Computed values

compound & system & theory & remark & shortest bond from adsorbate Ru to surface Ru [Å] & nearest surface Ru distance from adsorbate O [Å] & longest ruthenium-carbon bond length in the adsorbate [Å] & largest C-C bond length inside the adsorbate [Å] & internal Ru-O bond length of the adsorbate [Å] \\
\hline
RuO(cymene) adsorbed on Ru(10-15) precovered with 8.9 O per nm² & 1.69 nm² cell, cymene: p-cymene & rev-vdW-DF2 & the layer rearranges into a higher form than its reference, and a lower one may exist; the layer has a lower arrangement that the search missed; the search may have missed a lower arrangement of the layer & 2.69 & 2.02 & 2.36 & 1.53 & 2.01 \\